decomposition of adsorbed CHCCH to adsorbed CHC and adsorbed CH on the Rh(100) surface by r²SCAN+rVV10//rev-vdW-DF2 (remark: the same calculation in rev-vdW-DF2 missed its lab check) -> Ea from the adsorbed reactant 0.86 eV